We ran LDA on HfTeH₂ (R3m, rhombohedral) and found that its enthalpy of formation is -0.69 eV atom⁻¹.
When NaFeO₆Cl (P312, trigonal) is calculated with TM, the cell volume per atom is 10.8 A^3/atom.
We ran PBEsol on Cs₄BeAs₂ (cesium beryllium arsenide) (R3̄m, rhombohedral) and found that its Debye temperature ΘD from the average sound velocity is 123.2 K.
When Au2HgSnTe4 (I-42m) is calculated with PBEsol, the compression modulus is 51 GPa.
When TiWP₂ (titanium tungsten phosphide) (P3̄m1, trigonal) is calculated with MS2, the N(E) within ~0.2 eV of EF is 0.389 states/eV per atom and the mean carrier speed at the Fermi energy is 3.305 10⁵ m/s.
When Mn₂AlGe (manganese aluminum germanide) (I4mm, tetragonal) (+1% uniaxial strain along [110]) is calculated with r²SCAN, the lowest zone-centre optic mode frequency (negative when imaginary) is 114.6 cm⁻¹.
When vanadium disulfide (R3m, rhombohedral) (-1.2% uniaxial strain along [1-100]) is calculated with HSE06+D3(BJ), the maximum site-projected spin moment is 1.012 μ_B, the strain energy is 1.373 meV/atom and the σ (uniaxial, tension positive) is -2.252 GPa.
When AgCuF₆ (silver copper fluoride) (R3̄, rhombohedral) is calculated with TASK, the magnetic moment per atom is 0.00 μB/atom.
In experiments on unstrained BaFCl (tetragonal, P4/nmm), the refractive index is 1.64 (at 589 nm, single index listed). When matlockite-type BaFCl (P4/nmm) (+2.4% shear strain between [001] and [110]) is calculated with r2SCAN+D4, the lowest zone-centre optic mode frequency (negative when imaginary) is 82.38 cm⁻¹, the average high-frequency dielectric constant is 2.828 and the polarization-averaged long-wavelength refractive index is 1.682.
We ran HSE06 on HfZr₂N₄ (hafnium zirconium nitride) (Cm, monoclinic) (remark: doubtful: it includes the strain energy of another functional's geometry) and found that its alloy formation enthalpy from the C2/m parent compounds Hf₃N₄ and Zr₃N₄ is 1.993 meV/atom.
We ran r2SCAN+D3(BJ) on ordered In₀.₂₅Ga₀.₇₅Te₀.₅Se₀.₅ (R3m, rhombohedral) and found that its enthalpy of formation is -0.49 eV atom⁻¹.
We ran HSE06 on Cs₆OPo₂ (P3̄m1, trigonal) and found that its calculated band gap Eg is 2.20 eV.
When unstrained CuGaSe2 (chalcopyrite, I-42d) is measured, the band gap is 1.67 eV (direct). When chalcopyrite copper gallium selenide (+1.6% uniaxial strain along [100], other dimensions held) is calculated with PBEsol (remark: doubtful: the gap is so narrow that the bands may be crossed or inverted), the calculated band gap Eg is 0.05 eV.
We ran PET-OMat-S+D3(BJ) (machine-learned potential) on ZnSbI (Cmcm, orthorhombic) and found that its Hill shear modulus is 12.04 GPa, its polycrystalline Young's modulus (Hill) is 30.53 GPa and its Poisson's ratio (Voigt–Reuss–Hill average) is 0.268.
When YScIn₂N₄ (yttrium scandium indium nitride) (Pmm2, orthorhombic) (-1% uniaxial strain along [001]) is calculated with rev-vdW-DF2, the calculated band gap Eg is 1.45 eV.
We ran PBEsol+DMFT on CoBi₂O₆ (cobalt bismuth oxide) (P3̄1m, trigonal) (+2.4% uniaxial strain along [0001], other dimensions held) and found that its calculated band gap Eg is 0.31 eV.